First-principles data

With r²SCAN, we obtain for a neutral Ge vacancy (site 2 of 3) in Ba2MgAl3Ge4 (space group P-4m2) (30-atom cell, from the pure elements) an E_form of 0.7 eV.
Calculations on Ni2Hf2Mg(1 0 0) surface (space group P4/mbm) (thickness t = 3.6 Å) with r²SCAN yield an E_surf of 2.0 J m⁻².
With HSEsol, we obtain for a film, in (10-10) orientation, of V2Ti (thickness ≈ 13 Å, Ta substituted for the outermost V) a DOS within ~0.2 eV of EF of 1.080 states/eV per atom.
With SOGGA, we obtain for Mg2Zr6Co3Ru5 (space group Pm) a calculated bandgap energy of 0.0 eV.
With GGA-PBEsol, we obtain for AlGaS3 (space group R3c) a harmonic mean of the directional hole effective masses of 0.602 m_e, a Voigt–Reuss–Hill shear modulus of 45.95 GPa, a modulus of elasticity (Hill average) of 119.8 GPa, an elastic modulus C11 of 173.4 GPa, an elastic modulus C12 of 78.36 GPa and an elastic modulus C13 of 59.33 GPa.
With HSE, we obtain for CaNiAgGe (space group P4/nmm) (remark: doubtful: it includes the strain energy of another functional's geometry) a formation energy of -0.3 eV per atom.
With r2SCAN+rVV10, we obtain for Mn2MgF6(0001) surface (space group R-3) (thickness t = 15.2 Å) (remark: doubtful: the cell's symmetry or starting geometry may have kept it from a lower structure) an IP of 6.6 eV.
Calculations on BiIn2Se (space group Fddd) with GGA-PBEsol yield a DOS within ~0.4 eV of EF of 0.329 states/eV per atom.
Calculations on Mo2WTa (space group Imm2) with SevenNet-l3i5 (machine-learned potential) yield an atomic volume of 16 Å³ per atom.
Calculations on Pb4NaKRb2Sb4 (space group Cm) with r²SCAN yield a harmonic mean of the directional hole effective masses of 0.317 m_e, a Voigt–Reuss–Hill shear modulus of 11.28 GPa, a modulus of elasticity (Hill average) of 28.51 GPa, a highest Gamma-point phonon wavenumber of the calculated cell of 151.1 cm-1, a formation energy referenced to the P3m1 phases of RbKPb2Sb2 and RbNaPb2Sb2 of 4.098 meV/atom and a ν (Hill average) of 0.263.
With HISS, we obtain for VTi2CN2 (space group I4/mmm) a calculated bandgap energy of 0.0 eV.
Calculations on Bi2Ga2Pt4Zr3Hf (space group C2) with HSE yield an average electron effective mass of 0.69 m_e.
With HISS, we obtain for a neutral O vacancy (VO) in Sc8C3O (space group R-3m) (48-atom simulation cell) a DOS within ~0.4 eV of EF of 0.474 states/eV per atom.
Calculations on a Bi-on-Al substitution in NbRu₂Al (space group Fm3̄m) (1 of 8 replaced) with TM (remark: doubtful: it includes the strain energy of another functional's geometry) yield a ΔE_sub of 3.5 eV.
With r2SCAN+rVV10+SOC, we obtain for a neutral Si vacancy (site 2 of 3) in Ca2TaPt3Si4 (space group P-4m2) (40-atom cell, from the pure elements) an E_form of 1.6 eV.
With WC, we obtain for Mo3W5(1 1 0) surface (space group P4/mmm) (thickness t = 8.9 Å) (remark: doubtful: it includes the strain energy of another functional's geometry) an E_surf of 3.5 J m⁻².
Calculations on the (010) surface of ZrTi5C6 (space group C2/m) (13.9 Å film) with HISS (remark: doubtful: it includes the strain energy of another functional's geometry) yield an E_surf of 4.2 J m⁻².
With HSE, we obtain for a neutral Al-on-B antisite (AlB) in AlGaBN3 (space group Cc) (36-atom simulation cell) a calculated maximum gap around the Fermi energy of 5.380 eV and a calculated energy gap between occupied and unoccupied states of 5.380 eV.
Calculations on Co-site Rh (Rh_Co) in A15 CoV3 (substituted fraction x = 1/8) with HSE yield a ΔE_sub of -1.4 eV.
Calculations on Cu6Se3SCl4 (space group R3) with r²SCAN yield a density of 4.338 g/cm³, an avg. NN distance rNN of 2.257 Å, an a of 11.95 Å, a lattice parameter c of 7.353 Å, a mean Se–neighbor distance (3 nearest neighbors) of 2.287 Å and a mean S–neighbor distance (3 nearest neighbors) of 2.151 Å.
With GGA-PBEsol, we obtain for a neutral O vacancy (VO) (site 1 of 4) in Zn3MgSi2O8 (space group C2) (28-atom simulation cell) a calculated maximum gap around the Fermi energy of 2.817 eV and a calculated energy gap between occupied and unoccupied states of 2.817 eV.
Calculations on Fe5Pt4Pd (space group P4/mmm) with EAM (force field) yield a Voigt–Reuss–Hill shear modulus of 57.91 GPa, a modulus of elasticity (Hill average) of 158.7 GPa, an elastic modulus C11 of 308.6 GPa, an elastic modulus C12 of 131.7 GPa, an elastic modulus C13 of 184.3 GPa and an elastic modulus C33 of 223.5 GPa.
With HISS, we obtain for a neutral Zr vacancy (VZr) in Al3Cu2PtZr3 (space group P31m) (27-atom simulation cell) a DOS within ~0.4 eV of EF of 0.438 states/eV per atom.
Calculations on Sn3ScMg2 (space group Cmmm) with r²SCAN yield a calculated bandgap energy of 0.0 eV.